orthorhombic Sn₂Hf (Cmcm) / DFT-PBEsol / formation energy: -0.31 eV/atom
Au2In4Sn (I4mm), -3.6% uniaxial strain along [001], other dimensions held / DFT-r2SCAN / mean distance to the nearest neighbour: 3.006 Å / shortest distance from In to its first shell of neighbours: 2.952 Å / longest distance from In to its first shell of neighbours: 3.679 Å
tetragonal Zn₄LiBa₅ (P4/mmm) / PET-MAD-S 1.6 (machine-learned potential) (remark: without LO-TO splitting) / highest zone-center phonon frequency: 214 cm-1
orthorhombic Cd₃GeS₃Te (Amm2) / DFT-r2SCAN / mean electron effective mass: 0.36 m_e